Computed values

Crystal & Case & Method & Remark & Energy relative to the polar Pca21 film [meV per formula unit] \\
\hline
Al/Ta co-substituted Hf$_{0.5}$Zr$_{0.5}$O$_2$ (monoclinic, P21/c) with cation fractions of 6.25% and 6.25%, respectively & epitaxial constraint: polar phase (001), biaxial strain 0%, orientation of lowest energy for this phase, 1 SQS, Hf$_{14}$Zr$_{14}$Al$_2$Ta$_2$O$_{64}$ & DFT-PBEsol & not checked against measurements & -40.7 \\
ZrO$_2$ (polar orthorhombic Pca2₁) doped with Er on 6.25% of the cation sublattice and charge-balanced by vacancies on 1.56% of O sites & epitaxial constraint: polar phase (001), biaxial strain 0%, orientation of lowest energy for this phase, 1 SQS, Zr$_{30}$Er$_2$O$_{63}$ & DFT-r2SCAN & not checked against measurements & 0.0 \\
tetragonal (P42/nmc) HfO$_2$:Nd with Nd at a cation-site fraction of 6.25% and compensating V_O at an O-site fraction of 1.56% & epitaxial constraint: polar phase (111), biaxial strain -2%, orientation of lowest energy for this phase, 1 SQS, Hf$_{30}$Nd$_2$O$_{63}$ & DFT (LDA) & the same calculation in r2SCAN+rVV10 missed its lab check; the tetragonal cell is distorted, and is tetragonal only on average & -1.1 \\
tetragonal (P42/nmc) ZrO$_2$:Y with Y at a cation-site fraction of 12.5% and compensating V_O at an O-site fraction of 3.12% & epitaxial constraint: polar phase (001), biaxial strain +2%, orientation of lowest energy for this phase, 1 SQS, Zr$_{28}$Y$_4$O$_{62}$ & r²SCAN+rVV10 & this method missed its lab check; a more distorted form of the stress-free polar phase is lower; the tetragonal cell is distorted, and is tetragonal only on average & -18.0 \\
Hf$_{0.5}$Zr$_{0.5}$O$_2$ (T phase, P42/nmc symmetry) & epitaxial constraint: polar phase (101), biaxial strain +1%, orientation of lowest energy for this phase, 1 SQS, Hf$_{16}$Zr$_{16}$O$_{64}$ & HSE06 on r²SCAN+rVV10 geometries & the same calculation in r2SCAN+rVV10 missed its lab check & 51.7 \\
vacancy-compensated Mg-doped Hf$_{0.5}$Zr$_{0.5}$O$_2$ in the antipolar Pbca structure, 6.25% Mg on cation sites, 3.12% V_O on O sites & epitaxial constraint: polar phase (001), biaxial strain +2%, orientation of lowest energy for this phase, 1 SQS, Hf$_{15}$Zr$_{15}$Mg$_2$O$_{62}$ & r²SCAN+rVV10 & not checked against measurements & -21.4 \\
vacancy-compensated Be-doped Hf$_{0.5}$Zr$_{0.5}$O$_2$ in the antipolar Pbca structure, 3.12% Be on cation sites, 1.56% V_O on O sites & epitaxial constraint: polar phase (111), biaxial strain 0%, orientation of lowest energy for this phase, 1 SQS, Zr$_{16}$Hf$_{15}$BeO$_{63}$ & HSE06 on r²SCAN+rVV10 geometries & not checked against measurements & 1.2 \\
Er-doped m-Hf$_{0.5}$Zr$_{0.5}$O$_2$ (P21/c), 6.25 cat% Er, with 1.56% compensating O vacancies & epitaxial constraint: polar phase (001), biaxial strain -2%, orientation of lowest energy for this phase, 1 SQS, Hf$_{15}$Zr$_{15}$Er$_2$O$_{63}$ & DFT (LDA) & not checked against measurements & -16.8 \\
tetragonal P42/nmc HfO$_2$ with Ti substituting 6.25% of the cations & epitaxial constraint: polar phase (001), biaxial strain 0%, orientation of lowest energy for this phase, 1 SQS, Hf$_{30}$Ti$_2$O$_{64}$ & DFT-PBEsol & the same calculation in r2SCAN+rVV10 missed its lab check; the tetragonal cell is distorted, and is tetragonal only on average & 53.2 \\
antipolar orthorhombic (Pbca) HfO2 with Y on 6.25% of the cation sites and Nb on 6.25% of the cation sites & clamped to the polar phase's (001) plane at +2% biaxial strain, in its own lowest orientation, one quasi-random Hf28Y2Nb2O64 cell & DFT-PBEsol & not checked against measurements & -19.7 \\
N-doped tetragonal (P42/nmc) ZrO$_2$ with N on 3.12% of anion sites and charge-compensating O vacancies on 1.56% of O sites & constrained to polar-phase (001) (ε$_{biaxial}$ = -2%), own most stable orientation, Zr$_{32}$O$_{61}$N$_2$ per cell & DFT (LDA) & the same calculation in r2SCAN+rVV10 missed its lab check & -19.5 \\
charge-compensated La-doped HfO$_2$, space group Pbcn (No. 60), 6.25% cation-site doping, 1.56% of O sites vacant & epitaxial constraint: polar phase (111), biaxial strain +3%, orientation of lowest energy for this phase, 1 SQS, Hf$_{30}$La$_2$O$_{63}$ & DFT-PBEsol & not checked against measurements & 33.8 \\